First-principles data

According to TASK on r²SCAN geometries, Zn-doped GaAlAs2 (P-4m2, 1.4×10²¹ cm⁻³, 12.5% of Ga sites substituted) (chemically ordered alloy, periodic neutral impurities, r2SCAN lattice of the undoped host, spin-orbit coupling neglected) (remark: not checked against measurements) has a hole–dopant coupling strength (RMS matrix element × cell volume, Δk = 0.78 Å⁻¹, 0.23 eV from the VBM) of 69 eV Å³.
At the TASK on r²SCAN geometries level, GaSb (F-43m) with 6.25% of the Ga atoms replaced by Mg (1.1×10²¹ cm⁻³) (ordered doping with neutral centers, lattice parameters constrained to undoped r2SCAN+rVV10 values, excluding spin-orbit coupling) (remark: not checked against measurements) shows a hole–dopant coupling strength (RMS matrix element × cell volume, Δk = 0.73 Å⁻¹, 0.32 eV from the VBM) of 65 eV Å³.
According to HSE06 on r²SCAN geometries, GaAs (F-43m) with 6.25% of the Ga atoms replaced by Ca (1.4×10²¹ cm⁻³) (periodic dopants in the neutral charge state, lattice vectors of the r2SCAN-relaxed undoped host, spin-orbit effects omitted) (remark: not checked against measurements) has a hole–dopant coupling strength (RMS matrix element × cell volume, Δk = 0.78 Å⁻¹, 0.29 eV from the VBM) of 75 eV Å³.
According to DFT-r2SCAN, AlAs (F-43m) with C on 1.56% of the As sites (3.4×10²⁰ cm⁻³) (periodic array of neutral dopants, at the undoped r2SCAN lattice, no spin-orbit coupling) (remark: not checked against measurements) has a hole–dopant coupling strength (RMS matrix element × cell volume, Δk = 0.48 Å⁻¹, 0.13 eV from the VBM) of 6 eV Å³.
According to HSE06 on r²SCAN geometries, BAs (F-43m) with Ge on 3.12% of the As sites (1.1×10²¹ cm⁻³) (periodic array of neutral dopants, at the undoped r2SCAN lattice, no spin-orbit coupling) (remark: not checked against measurements) has a hole–dopant coupling strength (RMS matrix element × cell volume, Δk = 0.66 Å⁻¹, 0.48 eV from the VBM) of 58 eV Å³.
According to LAK on r²SCAN geometries, crystalline germanium (Fd-3m) doped to 1.4×10²¹ cm⁻³ with substitutional beryllium (3.12 atomic percent) (periodic charge-neutral doping, pristine r2SCAN lattice constants, SOC not included, using the L-valley conduction band edge) (remark: not checked against measurements) has a hole–dopant coupling strength (RMS matrix element × cell volume, Δk = 0.78 Å⁻¹, 0.40 eV from the VBM) of 91 eV Å³.
According to TASK on r²SCAN geometries, diamond (Fd-3m) with B on 3.12% of the C sites (5.5×10²¹ cm⁻³) (periodic array of neutral dopants, at the undoped r2SCAN lattice, no spin-orbit coupling) (remark: not checked against measurements) has a hole–dopant coupling strength (RMS matrix element × cell volume, Δk = 1.25 Å⁻¹, 0.82 eV from the VBM) of 57 eV Å³.
According to LAK on r²SCAN geometries, AlAs (F-43m) with 6.25% of the Al atoms replaced by Cd (1.4×10²¹ cm⁻³) (periodic dopants in the neutral charge state, lattice vectors of the r2SCAN-relaxed undoped host, spin-orbit effects omitted) (remark: not checked against measurements) has a hole–dopant coupling strength (RMS matrix element × cell volume, Δk = 0.78 Å⁻¹, 0.18 eV from the VBM) of 120 eV Å³.
At the LAK on r²SCAN geometries level, GaAlAs2 (P-4m2) with Cd on 12.5% of the Ga sites (1.4×10²¹ cm⁻³) (ordered alloy, periodic array of neutral dopants, at the undoped r2SCAN lattice, no spin-orbit coupling) (remark: not checked against measurements) shows a hole–dopant coupling strength (RMS matrix element × cell volume, Δk = 0.78 Å⁻¹, 0.23 eV from the VBM) of 100 eV Å³.